{"formula": "trigonal strontium cadmium arsenide SrCd2As2", "sg": "P-3m1, trigonal", "xc": "r2SCAN+rVV10", "shortest Cd–As bond length [Å]": 2.72, "shortest Sr–As bond length [Å]": 3.17}
{"formula": "monoclinic tin niobium oxide SnNbO4", "sg": "Cm, monoclinic", "xc": "r²SCAN", "shortest Nb–O bond length [Å]": 1.89, "shortest Sn–O bond length [Å]": 1.98}
{"formula": "orthorhombic DyRu2SiC", "sg": "Cmcm, orthorhombic", "xc": "r²SCAN", "shortest Ru–C bond length [Å]": 1.86, "shortest Ru–Si bond length [Å]": 2.45, "shortest Dy–C bond length [Å]": 2.65}
{"formula": "orthorhombic magnesium niobium oxide Mg3Nb2O8", "sg": "Cmce, orthorhombic", "xc": "r²SCAN", "shortest Nb–O bond length [Å]": 1.83, "shortest Mg–O bond length [Å]": 2.04}
{"formula": "orthorhombic iron phosphide FeP4", "sg": "C2221, orthorhombic", "xc": "r²SCAN", "shortest Fe–P bond length [Å]": 2.16, "distance between nearest phosphorus atoms [Å]": 2.19}
{"formula": "trigonal BaTiTeO6", "sg": "P312, trigonal", "xc": "r²SCAN", "shortest Te–O bond length [Å]": 1.93, "shortest Ti–O bond length [Å]": 1.97, "shortest Ba–O bond length [Å]": 2.71}
{"formula": "Al3AsSe3", "sg": "Cm", "xc": "r2SCAN+rVV10", "shortest Al–Se bond length [Å]": 2.31, "shortest Al–As bond length [Å]": 2.43}
{"formula": "triclinic palladium gold fluoride PdAuF5", "sg": "P-1, triclinic", "xc": "r²SCAN", "shortest Au–F bond length [Å]": 1.94, "shortest Pd–F bond length [Å]": 2.07}